amorphous InGaZnO4, Zn atom (bonded to 4 O; 2.58 Å from the defect) at interstitial H (charge +1; as a hydroxyl; nearest metals Zn at 2.3 Å, Zn at 2.3 Å, Zn at 2.6 Å, Zn at 2.6 Å and In at 2.8 Å) by HSE06 on r2SCAN geometries (remark: such values missed their lab check; a learned potential made the glass) -> quadrupole coupling C_Q of ⁶⁷Zn 13.1 MHz